tetragonal (P42/nmc) ZrO2 with S on 3.12% of the anion sites, stress-free, Zr32O62S2 cell | DFT-r2SCAN (remark: the same calculation in r2SCAN+rVV10 missed its lab check; the tetragonal cell is distorted, and is tetragonal only on average) | energy relative to the polar orthorhombic Pca2_1 phase 34.1 meV per formula unit
reaction 5 Ni2Al3(s) + Ni(Me-amd)2(g) → 11 NiAl(s) + 4 AlN(s) + 7/2 C(s) + 9/2 CH4(g), Me-amd: N,N'-dimethylacetamidinate | rev-vdW-DF2 (remark: this method missed its lab check, putting depositions too far uphill) | ΔEel for the reaction -14.89 eV | thermodynamic driving force as ΔG of reaction at 200 °C, each gas at 1 bar -16.93 eV | thermodynamic driving force as ΔG of reaction at 300 °C, each gas at 1 bar -17.27 eV | thermodynamic driving force as ΔG of reaction at 400 °C, each gas at 1 bar -17.59 eV
Ni interstitial in a-Zr2Al2O7, q = 0, average of the lowest-energy sites of the cells | DFT-r2SCAN (remark: this method missed its lab check; a learned potential made the glass; charge or spin leaves the guest in some cells) | first-neighbour distance of the Ni atom 1.93 Å
α-cristobalite SiO2(101) slab bearing 4.9 single silanols (≡Si-OH) per square nanometer of surface, band of the Si-O stretch of OH bonded to Si (mixed with the bend of OH bonded to Si; motion of the slab's own bonds; the lower in wavenumber of 2 such; one mode per cell) at the reacting site after the step O-SiMe3* + BCl3 → O-BCl2* + SiMe3Cl (earlier: SiMe3(NMe2) binds at O-H and loses NMe2 as HNMe2), cell area 1.6 nm² | rev-vdW-DF2 (remark: not checked against measurements; the product may have lower forms) | integrated IR absorption intensity per cell, polarised along the surface normal 24 km/mol
aqueous cleavage of the Si-Ge bond of Si(OH)-Ge at a corner of a ten-atom cage cut from silicon and capped with H, as on a (111) face, with Si elsewhere (a cluster model of SiGe) by HF, plus 3 explicit H2O, etchant conc. 1 M, proceeding associatively | ωB97M-V/SMD//B3LYP-D4 (remark: this method missed its lab check; in ωB97M-V/SMD it lies below a neighboring minimum, so is no barrier from that side) | Gibbs energy ΔG of transition state 3 (hydrogen transfer step) with respect to infinitely separated reactants at 25 °C 51.3 kJ/mol
amorphous mixed oxide of indium, gallium and zinc in the atomic proportions 5:1:3, O atom (bonded to 2 In and 2 Zn; 2.99 Å from the defect) at an O vacancy with one H 3.0 Å away (charge -1; as H on metal; the missing O was bonded to 1 Ga and 2 Zn; the metals nearest to the vacant site are Ga at 1.6 Å, Zn at 1.7 Å, Zn at 2.0 Å, Zn at 3.0 Å and Zn at 3.2 Å) | LAK on r2SCAN geometries (remark: such values missed their lab check; a learned potential made the glass; it may ionize in a larger cell; metals trap two of the electrons, and in HSE06 such forms are almost never as stable as charge +1) | C_Q(¹⁷O) 1.39 MHz
In2O3 (amorphous), In atom (with a share of the trapped electrons; neighbours O at 2.09, 2.13, 2.27 and 2.29 Å; nearest metal In at 2.82 Å; 2.5 Å from the defect) at interstitial H (charge -1; as a hydroxyl; nearest metals In at 2.5 Å, In at 2.6 Å, In at 2.8 Å, In at 2.9 Å and In at 3.3 Å) | LAK ΔSCF on r2SCAN geometries (remark: not checked against measurements; a learned potential made the glass; it may ionize in a larger cell; metals trap two of the electrons, and in HSE06 such forms are almost never as stable as charge +1; without the cell's charged background, about 0.2 eV higher per unit of positive charge) | In 3d core-level binding energy shift relative to the In average in the defect-free film -0.27 eV
amorphous mixed oxide of indium, gallium and zinc in the atomic proportions 1:2:1, O atom (neighbours Ga at 1.85 Å (which has 4 O), Ga at 1.92 Å (5 O), In at 2.06 Å (4 O)), defect-free, melt-quenched sample 6, broadened by 1 eV, energy scale aligned to the experimental peak of ZnO | LAK with a full core hole on r2SCAN geometries (remark: not checked against measurements; a learned potential made the glass) | O K-edge absorption intensity at the top of peak 1 of 3 (as a cross section) 1.25 Mb | cross section at the 2nd of 3 maxima in the O K-edge NEXAFS 0.94 Mb | O K-edge XANES peak cross-section (peak 3 of 3) 0.52 Mb
bare Si(100), with buckled dimers (p(2×2)), surface Si atom (bonded to 3 Si, and to N of the adsorbate; 0.4 Å below the adsorbate-free surface's top heavy atom; one of 2 alike) beside intact adsorbed Zr(NEtMe)4, coverage 0.42 per nm² | r2SCAN ΔSCF on r2SCAN+rVV10 geometries (remark: its lab check passed, but had no case like this; partly dissociated, with a bond stretched by over 18%) | Si 2p3/2 core-level binding energy (CLBE, from the surface's pre-adsorption vacuum level, aligned to one measured peak) 104.68 eV | ΔBE(Si 2p3/2) vs. the substrate peak 0.44 eV | initial-state Si 2p3/2 chemical shift referenced to the substrate signal 0.29 eV | final-state component of the Si 2p3/2 CLS (referenced to the substrate line) 0.15 eV
hexagonal VN (P-6m2), F at a vacancy trap on the V sublattice, F adjacent to 2 V and 4 N | DFT-r2SCAN | F vibrational energy ħω (lowest of three modes, frozen host lattice) 55 meV | second-lowest of the three local vibrational mode energies of F (host atoms fixed) 60 meV | highest vibrational mode energy ħω of F (host atoms fixed) 86 meV
hexagonal SiC (P6_3mc), (11-20) surface plane, 4H polytype, 15.4 Å thick slab, (1×1) relaxation, cleavage between atomic planes spaced 1.54 Å, Si-C terminated top and bottom, Si site 0.24 Å under the outermost atom | DFT-r2SCAN | outward displacement from the ideal bulk position -0.21 Å | lateral atomic relaxation from the bulk-truncated position 0.21 Å | q_Bader 2.63 e | closest Si-C contact 1.767 Å
wurtzite-type GaN with indium substituted on 16.7% of the cation sites, ε = +2% (biaxial), (0001) film, Ga40In8N48 SQS supercell, collective wurtzite-to-wurtzite inversion via the layered-hexagonal geometry | r2SCAN+rVV10 | volume per cation at the transition state 23.36 Å3 | c/a at the transition state 1.500 | calculated Eg (at the transition state) 1.7 eV
Si(001)/SiO2 interface, Si dangling bond (backed by three Si, a centre of the Pb family) with added H near the interface, 1.0 Å deep in Si, measured from interface 1 | HISS (remark: one site in one model; a lower structure may be missing; the same calculation in HSE06 missed its lab check) | ΔE_rxn for passivation (ref. molecular H2, EF at Si midgap, neg. = exothermic) -1.28 eV
cubic IrAl (Pm-3m), vacancy-assisted La migration, substitutional on the Ir site, paired with V_Ir | DFT-r2SCAN (remark: not checked against measurements; the ideal crystal is unstable in this method; an upper bound; activation energies built on it missed their lab check) | migration energy for three-dimensional diffusion 4.18 eV | highest saddle-point energy for solute jumps, relative to the most stable solute–vacancy pair 0.92 eV
Ge,Ce-codoped polar orthorhombic ZrO2 (Pca2₁) with 6.25% Ge and 6.25% Ce on the cation sites, at zero stress, single quasirandom Zr28Ge2Ce2O64 supercell without domain walls, tensor axes: 1 long axis, 3 along P (P = 0 in fluorite) | DFT-HSE06 (remark: not checked against measurements; the polar phase is strongly distorted; uncertain, as one strain is very soft) | piezoelectric tensor component d33 -13.2 pm/V | piezoelectric tensor component d31 6.4 pm/V | piezoelectric tensor component d32 -17.8 pm/V | piezoelectric tensor component d15 -86.7 pm/V | piezoelectric tensor component d24 42.9 pm/V
gaseous SeMe(SiH3), name: methyl(silyl)selenium | G0W0@ωB97X-D3(BJ)//ωB97X-D3(BJ) | vertical ionization energy from occupied level 7 (counted from the HOMO, degenerate levels as one) 17.7 eV